Simulation summary

AgMnSbO4F2 (space group P-1) was studied in r2SCAN+U+rVV10, where its formation enthalpy equals -1.66 eV/atom.